{"compound": "cubic Y2O3", "system": "Zr on the Y site (ZrY), charge 0, spin 1/2, on the Y site with 6 O at a mean 2.28 Å, about C3 symmetry", "method": "PBEsol on HSE06 geometries", "integrated spin density summed over all O sites [electrons]": 0.39, "integrated spin density summed over all Y sites [electrons]": 0.23, "integrated spin density summed over all Zr sites [electrons]": 0.39}